Computed values

LiInZr2S6 (I4_1/amd), (001)-oriented surface / r²SCAN+rVV10 / ionization energy: 6.26 eV
MgTa2O4 (Pnnm), (010)-oriented surface / r2SCAN / ionization energy: 2.76 eV
Ba2OTe (P4/nmm), (001) surface / r²SCAN+rVV10 / ionization energy: 4.08 eV
orthorhombic BeSiN2 (Pna21), (100) surface / r2SCAN / ionization energy: 5.91 eV